anti-Ruddlesden-Popper Sr4Sb2O [I4/mmm] by r2SCAN+rVV10 => theoretical density 4.79 g/cm³, energy relative to competing phases -78 meV atom⁻¹, E_coh 4.16 eV per atom
NaCa2CmTe4 [I4/mmm, tetragonal] by r2SCAN meta-GGA => theoretical density 5.52 g/cm³, energy relative to competing phases 16 meV atom⁻¹, E_coh 3.96 eV per atom
BaRh6As4 [I4/mmm, tetragonal] by r2SCAN meta-GGA => theoretical density 8.82 g/cm³, energy relative to competing phases -4 meV atom⁻¹, E_coh 4.91 eV per atom, N(EF) 0.31 per eV per atom
KSnP [P-3m1, trigonal] by r2SCAN+rVV10 => theoretical density 3.59 g/cm³, energy relative to competing phases 25 meV atom⁻¹, E_coh 3.09 eV per atom